First-principles data

HCl/β-Si3N4(10-10) (6.8 molecules nm⁻² adsorbed on the clean surface), lateral cell area of 1.32 nm² | r²SCAN+rVV10 (remark: a rebuilt layer, which a real surface needn't reach; from a provisional projection) | mean ICOHP of the intact back bonds to N before the modification (surface Si bonded to 1 Cl of the added atoms): -9.36 eV | mean ICOHP of the intact back bonds to N after the modification (surface Si bonded to 1 Cl of the added atoms): -8.20 eV
initially bare cubic TaN(100), after replacing 2.6 N per nm² by O, 0.77 nm² cell | r²SCAN+rVV10 (remark: a rebuilt layer, which a real surface needn't reach; from a provisional projection; r2SCAN+rVV10's magnetism here may be an artefact; the starting surface has a lower form) | mean ICOHP of the intact back bonds to N before the modification (surface Ta bonded to 1 O of the added atoms): -3.91 eV | mean ICOHP of the intact back bonds to N after the modification (surface Ta bonded to 1 O of the added atoms): -3.81 eV
initially bare AlN(10-10), after adsorbing 13.0 F per nm², 0.93 nm² cell | r²SCAN+rVV10 (remark: a rebuilt layer, which a real surface needn't reach; from a provisional projection; not fully relaxed) | mean ICOHP of the intact back bonds to N before the modification (surface Al bonded to 1 F of the added atoms): -5.98 eV | mean ICOHP of the intact back bonds to N after the modification (surface Al bonded to 1 F of the added atoms): -5.90 eV